Simulation summary

[r2SCAN] PbZrO3 (Amm2, orthorhombic): CBM effective mass = 0.36 m_0
[PET-OMat-S (machine-learned potential)] Ca3Ag3P2As (P-6), -2% uniaxial strain along [1-100]: atomic volume = 20.6 Å3/atom
[PBE] SrPbLa4O8 (Amm2): a = 11.69 angstrom, b = 3.609 angstrom, c = 11.95 angstrom, ρ = 6.446 g/cm3, average nearest-neighbor distance ⟨dNN⟩ = 2.409 angstrom
[PBEsol] HfZr2TiO8 (C222, orthorhombic), +1.2% biaxial strain in the (001) plane: first-shell O bond distance (max.) = 2.178 angstrom, lattice strain perpendicular to the (001) planes = -1.485 %